Calculated properties

dissociation of adsorbed H2O into adsorbed OH and H on I-precovered Mo(110) (6.2 I atoms per nm²), lateral cell area: 1.12 nm²; harmonic transition-state theory on r2SCAN+rVV10//rev-vdW-DF2 (remark: the same calculation in rev-vdW-DF2 missed its lab check on clean surfaces' barriers; any barrier to entering the layer is left out); log₁₀ of the reaction probability per gas-surface collision at 300 °C, without blocking by the layer -2.5
second intermediate in the aqueous cleavage of the Si-N bond of Si(NH2)(OH)2-N(SiH3)2 (a cluster model of silicon nitride) by HF2⁻ with NH4⁺, 3 further explicit waters, etchant at 1 mol/L, its parts already together, associative path; at this point: adduct; ωB97M-V/SMD//B3LYP-D4; Si–N(leaving group) Wiberg bond index 0.57; charge of the central Si in Knizia's intrinsic atomic orbital scheme 1.83 e; partial charge on the leaving nitrogen from intrinsic atomic orbital analysis -1.33 e
reaction Si3H8* → SiH3SiH2* + SiH3* on Si-terminated tetragonal MoSi2(112) precovered with 2.4 (CH3)3CN per nm², lateral cell area: 1.65 nm²; optB88-vdW//rev-vdW-DF2 (remark: not checked against measurements); energy change of the surface reaction, each species adsorbed on its own -0.61 eV
amorphous indium-gallium oxide (3:1 In:Ga), O atom (bonded to 2 In and 2 Ga; 2.46 Å from the defect) at an O vacancy holding two H (charge +2; as one H on metal and a hydroxyl; the missing O was bonded to 3 In and 1 Ga; nearest metals Ga at 2.0 Å, In at 2.1 Å, In at 2.2 Å, In at 2.4 Å and In at 3.6 Å); LAK on r2SCAN geometries (remark: such values missed their lab check; a learned potential made the glass; the sign means little, as η is near 1); ¹⁷O quadrupole coupling C_Q (eQV_zz/h) -3.09 MHz
gaseous tBuOH, name: tert-butanol; G0W0@ωB97X-D3(BJ)//ωB97X-D3(BJ); BE of occupied level 7 (levels counted from the highest, degeneracies grouped) 14.2 eV; BE of occupied level 8 (levels counted from the highest, degeneracies grouped) 14.7 eV; BE of occupied level 9 (levels counted from the highest, degeneracies grouped) 15.7 eV; BE of occupied level 10 (levels counted from the highest, degeneracies grouped) 16.8 eV; BE of occupied level 11 (levels counted from the highest, degeneracies grouped) 19.2 eV
surface reaction SiH3N(CH3)2_ad → SiH2N(CH3)2_ad + H_ad on Si-terminated TaSi2(10-12) in the presence of 7.9 coadsorbed Br per nm², lateral cell area: 1.53 nm²; harmonic transition-state theory on RPBE//rev-vdW-DF2 (remark: the layer has a lower arrangement that the search missed; the surface itself rearranges; the layer rearranges into a higher form than its reference, and a lower one may exist; may include a further rebuilding of the surface; may be too fast, as any rise to the separated fragments isn't counted); log₁₀ of the reaction probability per gas-surface collision at 300 °C, without blocking by the layer -26.8
amorphous Al2O3 between Mo(110) electrodes, Al atom (bonded to 3 O at 1.81 to 1.83 Å and 1 Mo at 2.70 Å; 2.3 Å into the amorphous Al2O3 from the electrode's outer plane) in a stack; PBEsol ΔSCF on r2SCAN geometries (remark: atoms' shifts narrowly missed their lab check; one small model of the interface; the stack has a lower, rebuilt form; the shift's zero is unsure by a few tenths of an eV; the frozen core made Al's shifts 12% off in test molecules); Al 2p binding energy shift relative to the average in amorphous Al2O3 at 3 to 5.5 Å from the metal -1.18 eV; Al 2p core-level shift in the initial-state approximation with respect to the mean line in the amorphous Al2O3 between 3 and 5.5 Å from the metal -0.09 eV; Al 2p binding-energy shift due to final-state effects (reference: average line in amorphous Al2O3, 3 to 5.5 Å from the metal) -1.09 eV
beta-Si3N4, hydrogen interstitial next to oxygen replacing nitrogen, 3-coordinate N site, mean N–Si bond length 1.74 Å, spin-only moments 1 μB (charge -1) and 0 μB (charge -2), charge -1 in a higher-lying local minimum; hybrid DFT (HSE06) (remark: one charge is never the lowest (negative U); it has rearranged away from the named sites; the pair isn't bound at some charges); configuration-coordinate difference ΔQ between the q = -1 and q = -2 equilibrium geometries 5.15 amu^½ Å; ΔR_max between charge states -1 and -2 0.92 angstrom
a Si vacancy near the interface of nitrided SiO2 on Si0.75Ge0.25(110) strained to Si, 2.7 Å into the Si0.75Ge0.25 from interface 1, at a site bonded to 2 Ge + 2 Si; TASK (remark: one site in one model; a nearby site is lower; a lower state of another sort isn't counted; the defect moves or rebonds away from this site; includes a wider rearrangement of the stack; its rebonding leaves an atom further out short of a bond; the same calculation in HSE06 missed its lab check); effective correlation energy U (negative for negative-U behavior), charge state -1 0.16 eV
c-Si, zinc substitutional next to a platinum substitutional, lowest-energy configuration for each charge state; DFT (r2SCAN); V_rel (q = -1, E_F = VBM) -0.2 Å^3; relaxation volume in charge state -1 with the Fermi level at the conduction band minimum 2.6 Å^3; lowest (most negative or least positive) strain derivative of the formation energy among defect orientations, (001) biaxial tension, charge state -1, Fermi level at the valence band maximum -34 meV/%; upper bound over defect orientations of the formation energy change per unit tensile biaxial strain in the (001) plane, charge -1, Fermi level at VBM 19 meV/%; lowest slope of formation energy vs. tensile strain among defect orientations, uniaxial stress along [110], charge -1, Fermi level at the valence band maximum -71 meV/%; maximum strain derivative of the defect formation energy over orientations, uniaxial tension along [110], charge state -1, Fermi level at the VBM 40 meV/%
monoclinic HfO2 in P21/c, In on Hf's site next to interstitial H, charge +1, spin 1/2, about C1 symmetry, nucleus: Hf with 7 O at 2.05 to 2.27 Å, 2.11 Å from the atom with the most spin; hybrid DFT (HSE06) (remark: the isotropic part lacks core polarization); isotropic component of the ¹⁷⁷Hf hyperfine tensor -16.1 MHz; axial part (A∥ − A_iso)/2 of the ¹⁷⁷Hf hyperfine tensor -0.66 MHz
double-layer MoSSe with AbA BcB stacking order and Se-terminated outer surfaces (planes Se, Mo, S, S, Mo, Se), 8 GPa out-of-plane compression, bottom-to-top site notation, anions capitalized; HSE06 on r2SCAN+rVV10 geometries (remark: not checked against measurements); VB edge position at Γ relative to E_vac on the upper side -4.619 eV; share of the VBM partial charge density in layer 1 from the bottom 46 %; share of the VBM partial charge density in layer 2 from the bottom 54 %; CB edge position (K point) vs. top vacuum level -3.881 eV; fraction of the CBM probability density in layer 1 from the bottom 100 %; fraction of the CBM probability density in layer 2 from the bottom 0.00 %
subsurface interstitial O under the Si/Ti-terminated C54-TiSi2(131) surface, axes a < b < c, the most weakly bound atom of an adsorbed layer of 9.5 O atoms/nm² (7 per cell), with the others left on the surface, most stable site up to 2.15 Å deep; rev-vdW-DF2; largest atomic displacement in the host lattice caused by all the cell's oxygen atoms together 1.21 angstrom; lattice distortion energy of the host per cell, induced by all O atoms together 2.91 eV
pristine GaAs (110) facet, surface As atom (bonded to 3 Ga, and to Hf of the adsorbate; 0.1 Å below the adsorbate-free surface's top heavy atom) beside intact adsorbed Hf(NMe2)4, adsorbate coverage of 0.74 per nm²; r2SCAN ΔSCF on r2SCAN+rVV10 geometries (remark: its lab check passed, but had no case like this; its calibration, in a metal, may not carry over); As 3d5/2 binding energy (referenced to the vacuum level of the adsorbate-free surface, calibrated to one measured line) 45.34 eV
Al1 Ru1 in Pm-3m, potassium replacing ruthenium; DFT (r2SCAN) (remark: not checked against measurements; may not be converged with the cell's size); dissolution energy of K with elemental bulk K and Ru as reference states 5.56 eV
O/InP(110) with 16.3 O atoms nm⁻² adsorbed on the originally clean surface, removal of one surface atom as In(g), A = 1.47 nm² per surface cell; r2SCAN+rVV10 (remark: not checked against measurements; a rebuilt layer, which a real surface needn't reach; an upper bound); removal energy at the easiest site found, with any ligands taken from the surface 7.22 eV
Pca2_1 Hf0.5Zr0.5O2 (010) slab in vacuum (3 cation layers), polar axis: c, ordering: alternate Hf and Zr planes, adsorbates: none; r2SCAN+rVV10 (remark: this method missed its lab check; it may have no barrier to the lower form; only metastable); cation layer 1–2 spacing change vs. bulk (layer 1 on the higher-E_vac side) -0.9 %; cation layer 2–3 spacing change vs. bulk (layer 1 on the higher-E_vac side) -1.9 %
gaseous Hf(C14H25N2)2(NMe2)2 (C14H25N2 has SMILES CC(=NC1CCCCC1)[N-]C1CCCCC1), from the P21/c crystal, 4 f.u. per primitive cell, hypothetical, assumed isostructural with the Zr analogue; rev-vdW-DF2; electric dipole moment 2.52 D; Hf-N bond length (avg.) 2.206 angstrom
adsorbate-free Cu(111), band of the Mo-O stretch of O bonded to Mo (one mode per cell) at the reacting site after the step MoOCl4 → MoOCl3* + Cl*, A_cell = 0.9 nm²; r2SCAN+rVV10 (remark: such values missed their lab check in r2SCAN+rVV10; the product may have lower forms); harm. freq. 1003 cm⁻¹
amorphous Ga2O3, O atom (bonded to 3 Ga; 3.06 Å from the defect) at an O vacancy (charge 0; the missing O was bonded to 3 Ga; nearest metals Ga at 1.5 Å, Ga at 1.6 Å, Ga at 2.1 Å, Ga at 3.2 Å and Ga at 3.4 Å); DFT (r2SCAN) (remark: not checked against measurements; a learned potential made the glass; with the core hole its sign may differ); initial-state O 1s core-level shift (CLS) from the mean O binding energy in the defect-free film -0.07 eV; O 1s binding energy shift in the initial-state approximation, relative to the same atom without the defect -0.24 eV
bare Co(0001), reaction WF6 → WF5* + F* (dissociative adsorption), 0.84 nm² cell; RPBE//r2SCAN+rVV10 (remark: r2SCAN+rVV10 missed its lab check on barriers; a higher saddle may lie on the way; the saddle covers only a later part of the step); ΔE‡ (from the start of the path) -0.03 eV; ΔE‡ measured from the infinitely separated reactants 1.48 eV; ΔE‡_overall, largest rise from any state to a subsequent one 1.50 eV
HfN in Fm-3m, K on Hf's site, rich limits set by the pure elements or spontaneous vacancies, ignoring other compounds; PBEsol on r2SCAN geometries (remark: not checked against measurements); K impurity formation energy in the Hf-rich limit, referenced to bulk K 3.86 eV; K impurity formation energy in the N-rich limit, referenced to bulk K 1.97 eV
gaseous Mn(OAc)2, name: bis(acetato)manganese; G0W0@ωB97X-D3(BJ)//ωB97X-D3(BJ) (remark: not checked against measurements); BE of occupied level 7 (levels counted from the highest, degeneracies grouped) 12.2 eV; BE of occupied level 8 (levels counted from the highest, degeneracies grouped) 12.7 eV; BE of occupied level 9 (levels counted from the highest, degeneracies grouped) 12.8 eV; BE of occupied level 10 (levels counted from the highest, degeneracies grouped) 13.0 eV; BE of occupied level 11 (levels counted from the highest, degeneracies grouped) 13.9 eV; BE of occupied level 12 (levels counted from the highest, degeneracies grouped) 14.2 eV
Al2 Pt1 in Fm-3m, oxygen interstitial, metastable site, O coordinated by 3 Al, Pt host atoms relaxed off their lattice sites, 1.15 Å from nearest ideal Pt site; PBEsol on rescaled r2SCAN geometries (remark: not checked against measurements; the lowest interstitial has a host atom off its site, which may take a high barrier to reach); energy relative to r2SCAN's most stable site (O next to 3 Al, host Pt displaced off the lattice sites), without zero-point energy 0.00 eV
amorphous phase of In-Ga-Zn-O with 2:1:3 cation stoichiometry, In atom (with a share of the trapped electrons; neighbours O at 2.08, 2.12 and 2.31 Å; nearest metal Zn at 2.61 Å; 1.79 Å from the defect) at an O vacancy holding one H (charge -1; as H on metal; the missing O was bonded to 2 In and 2 Zn; nearest metals Zn at 1.7 Å, In at 1.8 Å, Zn at 2.0 Å, In at 2.4 Å and In at 3.5 Å); DFT (r2SCAN) (remark: a learned potential made the glass; it may ionize in a larger cell; metals trap two of the electrons, and in HSE06 such forms are almost never as stable as charge +1); number of s electrons gained within the atom's sphere on introducing the defect 0.21
a Si dangling bond (backed by two Si and one O) with As in place of the Si near the interface of HfO2 on Si(001), 0.5 Å into the Si from interface 1, the upper (001) face of Si against HfO2; HISS (remark: one site in one model; the same calculation in HSE06 missed its lab check); E(0/-2) − E_V, with E_V of Si 1.18 eV
antipolar orthorhombic (Pbca) Hf0.5Zr0.5O2 with Ti on 12.5% of the cation sites, clamped to the polar phase's (001) plane at -2% biaxial strain, in its own lowest orientation, one quasi-random Hf14Zr14Ti4O64 cell; r2SCAN+rVV10 (remark: not checked against measurements); energy relative to the polar orthorhombic Pca2_1 film -33.2 meV per formula unit
hexagonal La2O3 in P-3m1, F on O's site next to a vacancy of O, charge -2, spin 3/2, on the O site with 6 La at a mean 2.73 Å and the O site with 4 La at a mean 2.39 Å, about Cs symmetry, nucleus: O with 4 La at 2.30 to 2.43 Å, 2.43 Å from the atom with the most spin, mean of 2 alike; DD-PBE0 on HSE06 geometries (remark: the ground state is unsure); ¹⁷O isotropic hyperfine coupling constant -1.06 MHz; ¹⁷O dipolar hyperfine coupling T (A∥ = a_iso + 2T) 1.04 MHz; ¹⁷O NQCC -1.22 MHz; atomic spin population (Voronoi partitioning) 0.124 electrons
amorphous phase of In-Ga-Zn-O with 5:1:3 cation stoichiometry, O atom (bonded to 2 In and 2 Zn; 3.67 Å from the defect) at an O vacancy (charge 0; the missing O was bonded to 2 In and 2 Zn; nearest metals Zn at 1.5 Å, In at 1.9 Å, In at 2.0 Å, Zn at 2.9 Å and Zn at 3.5 Å); LAK on r2SCAN geometries (remark: such values missed their lab check; a learned potential made the glass; the structure isn't a minimum in HSE06; the sign means little, as η is near 1); ¹⁷O quadrupole coupling C_Q (eQV_zz/h) -1.96 MHz
reaction Ti(N(CH3)2)2Cl2* + SiCl3* → Ti(N(CH3)2)2Cl* + SiCl4* on Si/Ti-terminated Ti5Si3(0001); rev-vdW-DF2 (remark: the program warned about an electronic state; the barrier may be far too high, as the path may not begin at the reactant's lowest pose; further bonds break past the saddle); TS Ti···Cl distance (bond cleavage) 3.61 angstrom; d(Cl–Si) at the transition state for the incipient bond 2.74 angstrom; imaginary frequency of the transition state (magnitude, rigid slab) 24 cm⁻¹; net adsorbate charge at the transition state from Bader analysis -1.51 e; ZPE correction to the forward barrier -0.10 eV
bare Rh(111), band of the antisymmetric Ti-Cl stretch of Cl bonded to Rh and Ti (one mode per cell) at the reacting site after the step TiCl4 → TiCl3* + Cl*, 1.0 nm² cell; DFT (PBEsol) (remark: such values missed their lab check in r2SCAN+rVV10; the product may have lower forms); harm. freq. 365 cm⁻¹
4H-SiC:Mg (P63mc, 1.56% of C sites, [Mg] = 7.6×10²⁰ cm⁻³), neutral charge state, periodic dopant images, hexagonal site coordinated by 4 Si, cell held at the pristine r2SCAN lattice, point symmetry m (Cs), SOC neglected; HSE06 on r2SCAN geometries (remark: not checked against measurements; another form is close in energy, and other methods may prefer it; one dopant per cell can't show mixed charge states); number of free carriers each dopant contributes to the host bands 0.00